- Ca6Ni2Ag [Immm], neutral Ni vacancy, site 4g at 0 0.12 0, Ni-rich: r2SCAN meta-GGA unrelaxed defect formation energy 0.52 eV, net moment change 0.0 μ_B